Relaxed structures from a DFT study of (CH3)2NNH2 adsorbed on Rh(111) precovered with 6.0 Cl per nm²

They can include metastable forms and reference structures, such as a clean host or a free molecule. Learned potentials proposed many of the starting structures, and made any amorphous part.

A slab (C2Cl6H8N2Rh64), relaxed in rev-vdW-DF2 with the first 32 atoms held:
82
Lattice="10.7803 0 0 -5.3901 9.336 0 0 0 25" pbc="T T F"
Rh 0 1.556 6
Rh 2.695 1.556 6
Rh 5.39 1.556 6
Rh 8.085 1.556 6
Rh -1.347 3.89 6
Rh 1.347 3.89 6
Rh 4.043 3.89 6
Rh 6.738 3.89 6
Rh -2.695 6.224 6
Rh 0 6.224 6
Rh 2.695 6.224 6
Rh 5.39 6.224 6
Rh -4.043 8.558 6
Rh -1.348 8.558 6
Rh 1.348 8.558 6
Rh 4.043 8.558 6
Rh 1.347 0.778 8.2
Rh 4.043 0.778 8.2
Rh 6.738 0.778 8.2
Rh 9.433 0.778 8.2
Rh 0 3.112 8.2
Rh 2.695 3.112 8.2
Rh 5.39 3.112 8.2
Rh 8.085 3.112 8.2
Rh -1.347 5.446 8.2
Rh 1.347 5.446 8.2
Rh 4.043 5.446 8.2
Rh 6.738 5.446 8.2
Rh -2.695 7.78 8.2
Rh 0 7.78 8.2
Rh 2.695 7.78 8.2
Rh 5.39 7.78 8.2
Rh -0.003 0.006 10.344
Rh 2.695 0.004 10.375
Rh 5.393 0.004 10.383
Rh 8.074 0.011 10.396
Rh -1.341 2.332 10.371
Rh 1.363 2.33 10.431
Rh 6.731 2.327 10.363
Rh 4.034 2.353 10.38
Rh -2.695 4.675 10.37
Rh -0.015 4.658 10.369
Rh 2.678 4.668 10.355
Rh 5.406 4.665 10.362
Rh -4.045 7.005 10.39
Rh -1.346 6.996 10.382
Rh 1.346 7.007 10.399
Rh 4.033 7.012 10.363
Rh 8.056 1.539 12.526
Rh -1.343 3.891 12.529
Rh 4.026 3.903 12.508
Rh 6.723 3.889 12.522
Rh 5.413 6.233 12.518
Rh 2.683 6.253 12.516
Rh -1.35 8.538 12.484
Rh -4.049 8.567 12.537
Rh 4.03 8.576 12.535
Rh 0.023 1.548 12.553
Rh 5.341 1.57 12.578
Rh 1.324 3.884 12.572
Rh -2.712 6.25 12.585
Rh -0.02 6.225 12.556
Rh 1.336 8.56 12.6
Rh 2.734 1.55 12.663
Cl 7.956 2.981 14.437
Cl 4.082 5.496 14.416
Cl 10.676 0.052 14.467
Cl 0.469 4.951 14.544
N 4.874 1.703 14.627
N 3.439 1.407 14.805
H -1.491 8.664 14.806
Cl -3.036 6.322 14.865
Cl 1.462 8.576 14.928
H 5.074 2.647 14.985
H 5.466 0.993 15.115
H 2.898 3.399 15.29
C 3.349 0.063 15.417
H -3.091 9.1 15.468
C 2.801 2.392 15.707
H 1.735 2.138 15.769
H 3.795 0.082 16.428
H 3.259 2.339 16.71

A slab (C2Cl6H8N2Rh64), relaxed in rev-vdW-DF2 with the first 32 atoms held:
82
Lattice="10.7803 0 0 -5.3901 9.336 0 0 0 25" pbc="T T F"
Rh 0 1.556 6
Rh 2.695 1.556 6
Rh 5.39 1.556 6
Rh 8.085 1.556 6
Rh -1.347 3.89 6
Rh 1.347 3.89 6
Rh 4.043 3.89 6
Rh 6.738 3.89 6
Rh -2.695 6.224 6
Rh 0 6.224 6
Rh 2.695 6.224 6
Rh 5.39 6.224 6
Rh -4.043 8.558 6
Rh -1.348 8.558 6
Rh 1.348 8.558 6
Rh 4.043 8.558 6
Rh 1.347 0.778 8.2
Rh 4.043 0.778 8.2
Rh 6.738 0.778 8.2
Rh 9.433 0.778 8.2
Rh 0 3.112 8.2
Rh 2.695 3.112 8.2
Rh 5.39 3.112 8.2
Rh 8.085 3.112 8.2
Rh -1.347 5.446 8.2
Rh 1.347 5.446 8.2
Rh 4.043 5.446 8.2
Rh 6.738 5.446 8.2
Rh -2.695 7.78 8.2
Rh 0 7.78 8.2
Rh 2.695 7.78 8.2
Rh 5.39 7.78 8.2
Rh 2.691 4.675 10.349
Rh 8.079 0.007 10.368
Rh -1.344 2.334 10.369
Rh 1.357 2.326 10.354
Rh 4.033 2.346 10.383
Rh 6.719 2.338 10.373
Rh -2.702 4.683 10.358
Rh -0.019 4.676 10.382
Rh 5.385 4.663 10.411
Rh -4.043 7.023 10.37
Rh -1.344 7.009 10.412
Rh 1.353 6.99 10.411
Rh 4.047 6.994 10.392
Rh -2.692 9.328 10.357
Rh 0.01 9.323 10.374
Rh 5.374 9.329 10.369
Rh -0.006 1.567 12.533
Rh 2.687 1.585 12.501
Rh 5.383 1.574 12.539
Rh 8.073 1.558 12.514
Rh -1.325 3.903 12.532
Rh 1.318 3.887 12.472
Rh 6.707 3.884 12.531
Rh -2.698 6.258 12.549
Rh -1.326 8.547 12.541
Rh -4.076 8.581 12.547
Rh -0.01 6.213 12.601
Rh 2.722 6.173 12.584
Rh 5.419 6.232 12.55
Rh 1.366 8.555 12.558
Rh 4.011 8.567 12.552
Rh 3.991 3.9 12.658
Cl 8.089 3.156 14.415
Cl 4.317 0.66 14.479
Cl 0.755 0.638 14.56
N 3.031 5.736 14.639
Cl 6.791 6.535 14.556
Cl 2.678 8.781 14.582
H 1.407 3.713 14.717
N 3.452 4.332 14.794
Cl -0.119 6.208 14.93
H 3.76 6.358 15.013
H 2.123 5.912 15.123
H 2.566 2.522 15.395
C 2.304 3.583 15.352
H 5.449 4.763 15.37
C 4.585 4.205 15.74
H 4.845 3.14 15.795
H 2.069 3.965 16.362
H 4.285 4.569 16.738

A slab (C2Cl6H8N2Rh64), relaxed in rev-vdW-DF2 with the first 32 atoms held:
82
Lattice="10.7803 0 0 -5.3901 9.336 0 0 0 25" pbc="T T F"
Rh 0 1.556 6
Rh 2.695 1.556 6
Rh 5.39 1.556 6
Rh 8.085 1.556 6
Rh -1.347 3.89 6
Rh 1.347 3.89 6
Rh 4.043 3.89 6
Rh 6.738 3.89 6
Rh -2.695 6.224 6
Rh 0 6.224 6
Rh 2.695 6.224 6
Rh 5.39 6.224 6
Rh -4.043 8.558 6
Rh -1.348 8.558 6
Rh 1.348 8.558 6
Rh 4.043 8.558 6
Rh 1.347 0.778 8.2
Rh 4.043 0.778 8.2
Rh 6.738 0.778 8.2
Rh 9.433 0.778 8.2
Rh 0 3.112 8.2
Rh 2.695 3.112 8.2
Rh 5.39 3.112 8.2
Rh 8.085 3.112 8.2
Rh -1.347 5.446 8.2
Rh 1.347 5.446 8.2
Rh 4.043 5.446 8.2
Rh 6.738 5.446 8.2
Rh -2.695 7.78 8.2
Rh 0 7.78 8.2
Rh 2.695 7.78 8.2
Rh 5.39 7.78 8.2
Rh -4.045 7.008 10.34
Rh 8.084 0.009 10.367
Rh -1.341 2.332 10.374
Rh 1.356 2.32 10.377
Rh 6.721 2.334 10.375
Rh 4.034 2.352 10.382
Rh -2.698 4.676 10.36
Rh -0.015 4.67 10.384
Rh 2.688 4.671 10.351
Rh 5.383 4.665 10.408
Rh -1.34 7.005 10.4
Rh 1.352 6.993 10.407
Rh 4.044 6.999 10.379
Rh -2.7 9.33 10.362
Rh 0.007 9.325 10.369
Rh 5.382 9.333 10.391
Rh 2.678 1.574 12.528
Rh 5.384 1.578 12.535
Rh 8.073 1.558 12.521
Rh -1.328 3.908 12.534
Rh 1.322 3.884 12.481
Rh 6.706 3.893 12.535
Rh -2.697 6.237 12.54
Rh 5.412 6.228 12.526
Rh -1.328 8.536 12.525
Rh -4.061 8.56 12.537
Rh 0.021 1.551 12.579
Rh -0.003 6.212 12.596
Rh 2.719 6.184 12.574
Rh 1.359 8.557 12.553
Rh 4.02 8.577 12.556
Rh 3.997 3.916 12.657
Cl 4.115 0.726 14.416
Cl 8.051 3.234 14.417
Cl -4.005 7.032 14.464
N 3.053 5.801 14.623
Cl 2.641 8.829 14.561
H 1.507 3.751 14.826
N 3.529 4.418 14.799
Cl 0.225 1.279 14.858
Cl -0.12 6.21 14.922
H 3.752 6.46 14.992
H 2.139 5.945 15.106
H 5.527 4.962 15.252
C 2.426 3.659 15.428
H 2.704 2.604 15.486
C 4.714 4.371 15.685
H 5.034 3.323 15.751
H 2.227 4.061 16.438
H 4.452 4.747 16.69

A slab (C2Cl6H8N2Rh64), relaxed in rev-vdW-DF2 with the first 32 atoms held:
82
Lattice="10.7803 0 0 -5.3901 9.336 0 0 0 25" pbc="T T F"
Rh 0 1.556 6
Rh 2.695 1.556 6
Rh 5.39 1.556 6
Rh 8.085 1.556 6
Rh -1.347 3.89 6
Rh 1.347 3.89 6
Rh 4.043 3.89 6
Rh 6.738 3.89 6
Rh -2.695 6.224 6
Rh 0 6.224 6
Rh 2.695 6.224 6
Rh 5.39 6.224 6
Rh -4.043 8.558 6
Rh -1.348 8.558 6
Rh 1.348 8.558 6
Rh 4.043 8.558 6
Rh 1.347 0.778 8.2
Rh 4.043 0.778 8.2
Rh 6.738 0.778 8.2
Rh 9.433 0.778 8.2
Rh 0 3.112 8.2
Rh 2.695 3.112 8.2
Rh 5.39 3.112 8.2
Rh 8.085 3.112 8.2
Rh -1.347 5.446 8.2
Rh 1.347 5.446 8.2
Rh 4.043 5.446 8.2
Rh 6.738 5.446 8.2
Rh -2.695 7.78 8.2
Rh 0 7.78 8.2
Rh 2.695 7.78 8.2
Rh 5.39 7.78 8.2
Rh 8.078 0.007 10.37
Rh -1.344 2.334 10.366
Rh 1.346 2.342 10.354
Rh 4.031 2.332 10.382
Rh 6.723 2.326 10.37
Rh -2.693 4.677 10.367
Rh -0.013 4.671 10.415
Rh 2.684 4.692 10.372
Rh 5.383 4.664 10.384
Rh -4.048 7.016 10.388
Rh -1.357 7 10.419
Rh 1.331 6.997 10.379
Rh 4.052 6.992 10.387
Rh -2.69 9.333 10.354
Rh 0.007 9.323 10.369
Rh 5.367 9.326 10.364
Rh -0.016 1.556 12.507
Rh 2.695 1.562 12.492
Rh 8.088 1.569 12.546
Rh 6.706 3.871 12.473
Rh 2.705 6.221 12.531
Rh -4.06 8.553 12.515
Rh 1.339 8.573 12.515
Rh 4.055 8.557 12.536
Rh 5.396 1.557 12.56
Rh -1.339 3.873 12.555
Rh 1.349 3.915 12.552
Rh 4.038 3.908 12.555
Rh -2.731 6.232 12.593
Rh -0.041 6.208 12.61
Rh -1.329 8.561 12.557
Rh 5.436 6.191 12.658
Cl 1.265 0.746 14.42
Cl 2.707 7.891 14.408
Cl 4.745 0.437 14.565
Cl 8.742 2.699 14.573
Cl 2.704 3.917 14.55
N -3.211 6.293 14.647
H 6.396 3.926 14.801
N 6.133 6.041 14.871
Cl -0.167 6.077 14.93
H -2.983 7.243 14.97
H -2.612 5.632 15.174
H 5.662 8.037 15.409
C 5.994 4.699 15.475
H 4.93 4.503 15.637
C 5.594 7.03 15.83
H 4.541 6.786 16.005
H 6.541 4.661 16.435
H 6.151 6.971 16.783

A slab (C2Cl6H8N2Rh64), relaxed in rev-vdW-DF2 with the first 32 atoms held:
82
Lattice="10.7803 0 0 -5.3901 9.336 0 0 0 25" pbc="T T F"
Rh 0 1.556 6
Rh 2.695 1.556 6
Rh 5.39 1.556 6
Rh 8.085 1.556 6
Rh -1.347 3.89 6
Rh 1.347 3.89 6
Rh 4.043 3.89 6
Rh 6.738 3.89 6
Rh -2.695 6.224 6
Rh 0 6.224 6
Rh 2.695 6.224 6
Rh 5.39 6.224 6
Rh -4.043 8.558 6
Rh -1.348 8.558 6
Rh 1.348 8.558 6
Rh 4.043 8.558 6
Rh 1.347 0.778 8.2
Rh 4.043 0.778 8.2
Rh 6.738 0.778 8.2
Rh 9.433 0.778 8.2
Rh 0 3.112 8.2
Rh 2.695 3.112 8.2
Rh 5.39 3.112 8.2
Rh 8.085 3.112 8.2
Rh -1.347 5.446 8.2
Rh 1.347 5.446 8.2
Rh 4.043 5.446 8.2
Rh 6.738 5.446 8.2
Rh -2.695 7.78 8.2
Rh 0 7.78 8.2
Rh 2.695 7.78 8.2
Rh 5.39 7.78 8.2
Rh -4.042 7.005 10.346
Rh -0.004 9.333 10.348
Rh 2.676 0.002 10.358
Rh 10.771 0 10.404
Rh 1.343 2.332 10.4
Rh 4.038 2.335 10.379
Rh 6.737 2.338 10.358
Rh 9.431 2.332 10.398
Rh -0.002 4.676 10.375
Rh 2.698 4.675 10.399
Rh 5.382 4.677 10.354
Rh 8.079 4.669 10.391
Rh -1.343 7.009 10.413
Rh 1.336 7.006 10.406
Rh 4.04 7.001 10.358
Rh 2.702 9.334 10.352
Rh 5.389 1.566 12.492
Rh 8.112 1.576 12.542
Rh -1.359 3.894 12.521
Rh 1.349 3.89 12.523
Rh -2.689 6.216 12.549
Rh 5.397 6.227 12.507
Rh -4.06 8.551 12.537
Rh -1.361 8.571 12.547
Rh 1.331 8.558 12.512
Rh -0.013 1.564 12.593
Rh 2.667 1.565 12.555
Rh 4.03 3.903 12.56
Rh 6.733 3.906 12.557
Rh 2.695 6.219 12.555
Rh 4.048 8.538 12.55
Rh -0.004 6.223 12.661
Cl 6.867 0.749 14.415
Cl 3.501 0.518 14.538
Cl 5.344 3.884 14.546
Cl -3.833 7.035 14.483
Cl 3.383 7.252 14.591
H 1.264 4.051 14.677
H -1.396 4.159 14.691
N 0.026 6.436 14.833
Cl -0.153 1.298 14.871
H 0.892 6.968 15.017
H -0.768 7.057 15.047
C 1.176 4.542 15.694
C -1.254 4.634 15.708
N -0.01 5.357 15.78
H 2.078 5.145 15.855
H -2.105 5.306 15.883
H 1.11 3.734 16.432
H -1.243 3.824 16.446
